gaseous Pt(CO), name: carbonylplatinum by binary-encounter-Bethe (BEB) theory on Hartree-Fock orbitals with an ωB97M-V threshold (remark: not checked against measurements; its ionization threshold is unsure; Hartree-Fock's electronic state may differ from DFT's) → maximum total electron-impact ionization cross section 9.24 Å², electron energy E_max at peak ionization cross section 80 eV
gaseous RuMeF, name: fluoro(methyl)ruthenium by binary-encounter-Bethe (BEB) theory on Hartree-Fock orbitals with an ωB97M-V threshold (remark: not checked against measurements; Hartree-Fock's electronic state may differ from DFT's) → maximum total electron-impact ionization cross section 8.48 Å², electron energy E_max at peak ionization cross section 87 eV
gaseous TaCl4(acac), name: (acetylacetonato)tetrachlorotantalum by binary-encounter-Bethe (BEB) theory on Hartree-Fock orbitals with an ωB97M-V threshold (remark: not checked against measurements; Hartree-Fock's electronic state may differ from DFT's) → maximum total electron-impact ionization cross section 28.4 Å², electron energy E_max at peak ionization cross section 78 eV
gaseous SbFBr2, name: dibromofluoroantimony by binary-encounter-Bethe (BEB) theory on Hartree-Fock orbitals with an ωB97M-V threshold (remark: not checked against measurements) → maximum total electron-impact ionization cross section 12.1 Å², electron energy E_max at peak ionization cross section 67 eV
gaseous Ga(EtCp)Me, name: (ethylcyclopentadienyl)(methyl)gallium by binary-encounter-Bethe (BEB) theory on Hartree-Fock orbitals with an ωB97M-V threshold (remark: not checked against measurements) → maximum total electron-impact ionization cross section 22.3 Å², electron energy E_max at peak ionization cross section 72 eV
gaseous InMe(OiPr), name: isopropoxo(methyl)indium by binary-encounter-Bethe (BEB) theory on Hartree-Fock orbitals with an ωB97M-V threshold (remark: not checked against measurements) → maximum total electron-impact ionization cross section 16.6 Å², electron energy E_max at peak ionization cross section 78 eV
gaseous Ga(Me-amd), name: (N,N'-dimethylacetamidinato)gallium by binary-encounter-Bethe (BEB) theory on Hartree-Fock orbitals with an ωB97M-V threshold (remark: not checked against measurements) → maximum total electron-impact ionization cross section 17.2 Å², electron energy E_max at peak ionization cross section 75 eV
gaseous MeCpH, name: 1-methylcyclopentadiene by binary-encounter-Bethe (BEB) theory on Hartree-Fock orbitals with an ωB97M-V threshold → maximum total electron-impact ionization cross section 13.9 Å²
gaseous AlH(NH2), name: amidohydridoaluminium by binary-encounter-Bethe (BEB) theory on Hartree-Fock orbitals with an ωB97M-V threshold (remark: not checked against measurements) → maximum total electron-impact ionization cross section 6.50 Å², electron energy E_max at peak ionization cross section 60 eV
gaseous AsH2(tBu), name: (tert-butyl)arsine by binary-encounter-Bethe (BEB) theory on Hartree-Fock orbitals with an ωB97M-V threshold (remark: not checked against measurements) → maximum total electron-impact ionization cross section 15.2 Å², electron energy E_max at peak ionization cross section 70 eV
gaseous WF5(OiPr), name: pentafluoro(isopropoxo)tungsten by binary-encounter-Bethe (BEB) theory on Hartree-Fock orbitals with an ωB97M-V threshold (remark: not checked against measurements; Hartree-Fock's electronic state may differ from DFT's) → maximum total electron-impact ionization cross section 16.0 Å², electron energy E_max at peak ionization cross section 105 eV
gaseous NI3, name: nitrogen triiodide by binary-encounter-Bethe (BEB) theory on Hartree-Fock orbitals with an ωB97M-V threshold (remark: not checked against measurements) → maximum total electron-impact ionization cross section 17.0 Å², electron energy E_max at peak ionization cross section 58 eV
gaseous RuO2, name: ruthenium dioxide by binary-encounter-Bethe (BEB) theory on Hartree-Fock orbitals with an ωB97M-V threshold (remark: not checked against measurements; its ionization threshold is unsure; Hartree-Fock's electronic state may differ from DFT's) → maximum total electron-impact ionization cross section 7.18 Å², electron energy E_max at peak ionization cross section 94 eV
gaseous HfH2, name: hafnium dihydride by binary-encounter-Bethe (BEB) theory on Hartree-Fock orbitals with an ωB97M-V threshold (remark: not checked against measurements; Hartree-Fock's electronic state may differ from DFT's; spin-contaminated) → maximum total electron-impact ionization cross section 7.00 Å², electron energy E_max at peak ionization cross section 50 eV
gaseous HfOBr2, name: dibromooxohafnium by binary-encounter-Bethe (BEB) theory on Hartree-Fock orbitals with an ωB97M-V threshold (remark: not checked against measurements; Hartree-Fock's electronic state may differ from DFT's) → maximum total electron-impact ionization cross section 12.6 Å², electron energy E_max at peak ionization cross section 70 eV
gaseous B(SH)2, name: bis(sulfanyl)boron by binary-encounter-Bethe (BEB) theory on Hartree-Fock orbitals with an ωB97M-V threshold (remark: not checked against measurements) → maximum total electron-impact ionization cross section 9.80 Å², electron energy E_max at peak ionization cross section 62 eV
gaseous W(NH2), name: amidotungsten by binary-encounter-Bethe (BEB) theory on Hartree-Fock orbitals with an ωB97M-V threshold (remark: not checked against measurements; Hartree-Fock's electronic state may differ from DFT's; a ground state's spin is unsure) → maximum total electron-impact ionization cross section 8.60 Å², electron energy E_max at peak ionization cross section 61 eV
gaseous CaCl, name: calcium monochloride by binary-encounter-Bethe (BEB) theory on Hartree-Fock orbitals with an ωB97M-V threshold (remark: not checked against measurements) → maximum total electron-impact ionization cross section 8.35 Å², electron energy E_max at peak ionization cross section 45 eV
gaseous BCl(OH)2, name: chlorodihydroxyborane by binary-encounter-Bethe (BEB) theory on Hartree-Fock orbitals with an ωB97M-V threshold (remark: not checked against measurements) → maximum total electron-impact ionization cross section 7.66 Å², electron energy E_max at peak ionization cross section 86 eV
gaseous Co(NO), name: nitrosylcobalt by binary-encounter-Bethe (BEB) theory on Hartree-Fock orbitals with an ωB97M-V threshold (remark: not checked against measurements; its ionization threshold is unsure; Hartree-Fock's electronic state may differ from DFT's; a ground state's spin is unsure; spin-contaminated; lacks the spin-orbit correction) → maximum total electron-impact ionization cross section 6.07 Å², electron energy E_max at peak ionization cross section 88 eV
gaseous W(CO)4(PF3), name: tetracarbonyl(trifluorophosphine)tungsten by binary-encounter-Bethe (BEB) theory on Hartree-Fock orbitals with an ωB97M-V threshold (remark: not checked against measurements; its ionization threshold is unsure; Hartree-Fock's electronic state may differ from DFT's) → maximum total electron-impact ionization cross section 20.1 Å², electron energy E_max at peak ionization cross section 94 eV
gaseous CaF, name: calcium monofluoride by binary-encounter-Bethe (BEB) theory on Hartree-Fock orbitals with an ωB97M-V threshold (remark: not checked against measurements) → maximum total electron-impact ionization cross section 5.25 Å², electron energy E_max at peak ionization cross section 43 eV
gaseous Mo(allyl), name: (allyl)molybdenum by binary-encounter-Bethe (BEB) theory on Hartree-Fock orbitals with an ωB97M-V threshold (remark: not checked against measurements; Hartree-Fock's electronic state may differ from DFT's) → maximum total electron-impact ionization cross section 14.6 Å², electron energy E_max at peak ionization cross section 66 eV
gaseous SiF(OMe)3, name: fluorotrimethoxysilane by binary-encounter-Bethe (BEB) theory on Hartree-Fock orbitals with an ωB97M-V threshold (remark: not checked against measurements) → maximum total electron-impact ionization cross section 15.5 Å², electron energy E_max at peak ionization cross section 91 eV
gaseous BeCl2, name: beryllium dichloride by binary-encounter-Bethe (BEB) theory on Hartree-Fock orbitals with an ωB97M-V threshold (remark: not checked against measurements) → maximum total electron-impact ionization cross section 7.81 Å², electron energy E_max at peak ionization cross section 68 eV
gaseous Hf(O)H, name: hydridooxohafnium by binary-encounter-Bethe (BEB) theory on Hartree-Fock orbitals with an ωB97M-V threshold (remark: not checked against measurements; Hartree-Fock's electronic state may differ from DFT's) → maximum total electron-impact ionization cross section 6.76 Å², electron energy E_max at peak ionization cross section 68 eV
gaseous ReF, name: rhenium monofluoride by binary-encounter-Bethe (BEB) theory on Hartree-Fock orbitals with an ωB97M-V threshold (remark: not checked against measurements; its ionization threshold is unsure; Hartree-Fock's electronic state may differ from DFT's; a ground state's spin is unsure) → maximum total electron-impact ionization cross section 5.98 Å², electron energy E_max at peak ionization cross section 78 eV
gaseous IrOBr2, name: dibromooxoiridium by binary-encounter-Bethe (BEB) theory on Hartree-Fock orbitals with an ωB97M-V threshold (remark: not checked against measurements; its ionization threshold is unsure; Hartree-Fock's electronic state may differ from DFT's) → maximum total electron-impact ionization cross section 12.9 Å², electron energy E_max at peak ionization cross section 74 eV
gaseous AlCl(AsH3), name: (arsine)chloroaluminium by binary-encounter-Bethe (BEB) theory on Hartree-Fock orbitals with an ωB97M-V threshold (remark: not checked against measurements) → maximum total electron-impact ionization cross section 12.1 Å², electron energy E_max at peak ionization cross section 56 eV
gaseous Zn(Me-amd), name: (N,N'-dimethylacetamidinato)zinc by binary-encounter-Bethe (BEB) theory on Hartree-Fock orbitals with an ωB97M-V threshold (remark: not checked against measurements) → maximum total electron-impact ionization cross section 17.0 Å², electron energy E_max at peak ionization cross section 78 eV
gaseous Ru(OAc)2, name: bis(acetato)ruthenium by binary-encounter-Bethe (BEB) theory on Hartree-Fock orbitals with an ωB97M-V threshold (remark: not checked against measurements; Hartree-Fock's electronic state may differ from DFT's) → maximum total electron-impact ionization cross section 18.1 Å², electron energy E_max at peak ionization cross section 92 eV
gaseous Bi(NMe2)2, name: bis(dimethylamido)bismuth by binary-encounter-Bethe (BEB) theory on Hartree-Fock orbitals with an ωB97M-V threshold (remark: not checked against measurements) → maximum total electron-impact ionization cross section 20.4 Å², electron energy E_max at peak ionization cross section 70 eV